| formula | space group | case | functional | remark | specific surface energy [J/m^2] |
|---|---|---|---|---|---|
| (211) Pb₂HfTiO₆ surface | I4mm | - | r2SCAN | perhaps lowered by a distortion | 1.00 |
| (0001) hexagonal FeGe surface | P6/mmm | - | r2SCAN | - | 1.13 |
| ZrZn | Pm-3m | (110) surface | r2SCAN | - | 1.86 |
| (112) TaMn₂B₄ surface | Immm | - | r2SCAN | - | 2.44 |
| (102̄) Y₂IrO₆ surface | P2₁/c | - | r2SCAN | - | 0.74 |
| (100) FeCrTeO₆ surface | P4₂nm | - | r²SCAN+U | - | 1.43 |
| (011̄2) RbSrCl₃ surface | R3̄ | - | r2SCAN | - | 0.20 |
| (213̄0) Ca₃Si₄ surface | P6₃/m | - | r2SCAN | - | 1.02 |
| Ca2ScSbO6 | P21/c | (11-3) surface | r2SCAN | - | 1.49 |
| (311) CuCdP surface | F4̄3m | - | r2SCAN | - | 0.26 |
| (150) TiMoB surface | Cmcm | - | r2SCAN | - | 2.97 |
| (311) Ca₆ZrO₈ surface | Fm3̄m | - | r2SCAN | - | 1.42 |
| (013) Y₂Co₂Al surface | Immm | - | r2SCAN | - | 1.36 |
| (111) AcPt₄Hg surface | F4̄3m | - | r2SCAN | - | 1.34 |
| (310) MgBe₂Se₃ surface | Cmc2₁ | - | r2SCAN | - | 0.47 |
| (001) GeSi₂O₆ surface | C2 | - | r2SCAN | - | 0.59 |
| (110) β-NaFeO2-type CdGeN₂ surface | - | - | r²SCAN+rVV10 | - | 1.76 |
| Bi3Se2S2 | C2/m | (111) surface | r²SCAN+rVV10 | perhaps lowered by a distortion | 0.16 |
| (013) Co₂Sc₂O₃Se₂ surface | Immm | - | r2SCAN | - | 0.66 |
| (201̄) Ti₂MoC₂ surface | C2/m | - | r2SCAN | - | 1.82 |
| Ba3Nb5O15 | P4/mbm | (110) surface | r2SCAN | - | 1.02 |
| (001) chalcopyrite CdSnAs₂ surface | - | - | r2SCAN | - | 0.62 |
| (311̄) FeO surface | C2/c | - | r2SCAN | - | 0.32 |
| (101) HfVTc surface | Imma | - | r2SCAN | - | 3.02 |
| (131) V₂Cr₂C₃ surface | Cmcm | - | r2SCAN | - | 2.23 |
| ThAu2In | Fm-3m | (331) surface | r2SCAN | perhaps lowered by a distortion | 1.03 |
| Zn2GeS4 | I-42m | (211) surface | r2SCAN | - | 0.51 |
| (0001) CsClO₃ surface | R3m | - | r2SCAN | - | 0.15 |
| LiAlGeS4 | I-4 | (211) surface | r2SCAN | may be polar | 0.70 |
| β-Ti3Au | Pm-3n | (211) surface | r2SCAN | - | 2.15 |
| Ca2Ir2Ge | Immm | (001) surface | r2SCAN | - | 0.85 |
| (010) Fe₆Ga₂Al surface | C2/m | - | r2SCAN | - | 1.66 |